DFT results

When Al1 Cu3 Ta1 in Cmcm is calculated with SG4, the heat of formation is -0.04 eV atom⁻¹.
We ran DFT-PBEsol on Al1 Ca1 Cu2 in P63/mmc and found that its heat of formation is -0.25 eV atom⁻¹.
When C7H6P2 in P21 is calculated with DFT (LDA) (remark: doubtful: it includes the strain energy of another functional's geometry), the heat of formation is 0.09 eV atom⁻¹.
We ran PBE+U on Li2 Mn2 O6 Sn1 in Cmce and found that its heat of formation is -2.10 eV atom⁻¹.
We ran vdW-DF2 on 4Hc-TaSe2 and found that its heat of formation is -0.72 eV atom⁻¹.
When ordered VSe1.75S0.25 in P3m1 (spins ferromagnetic) is calculated with MS-PBEl (remark: doubtful: it includes the strain energy of another functional's geometry), the heat of formation is -0.70 eV atom⁻¹.
When Br1 I1 Te1 Zr1 in R3m is calculated with r²SCAN+rVV10+SOC, the heat of formation is -0.84 eV atom⁻¹.
When SrCd2Br6 in C2/m is calculated with SevenNet-l3i5+D3(BJ) (machine-learned potential), the heat of formation is -1.44 eV atom⁻¹.